Computed values

formula & case & method & remark & kinetic energy E$_k$ of He after scattering from the surface [eV] & percentage of initial kinetic energy retained by the reflected helium [%] & exit angle of the scattered He from the surface normal [°] & scattering angle θ of reflected helium (from the direction of incidence) [°] \\
\hline
bare W(100) & one impact of a neutral 15 eV He atom, incident along the normal, on a line that passes 1.27 Å from W at the top and 1.01 Å from W 1.5 Å below the top, slab at 0 K & r2SCAN molecular dynamics & not checked against measurements; one trajectory, not a mean & 13.74 & 91.6 & 19 & 161 \\